DFT-r2SCAN predicts that a near-interface O vacancy complexed with 2 F atoms at Si₄O₅N₂/Si(001) (0.6 Å from interface 2 on the Si side) (remark: one site in one model; a nearby site is lower; a lower state of another sort isn't counted; not checked against measurements) has a binding energy (positive if bound) relative to 2 separate atoms of interstitial F 5.3 Å into the Si (Fermi level at the VBM of Si) of 2.71 eV, a binding energy (positive if bound) relative to 2 separate atoms of interstitial F 5.3 Å into the Si (Fermi level at mid-gap of Si) of 3.47 eV and a binding energy (positive if bound) relative to 2 separate atoms of interstitial F 5.3 Å into the Si (Fermi level at the CBM of Si) of 3.84 eV.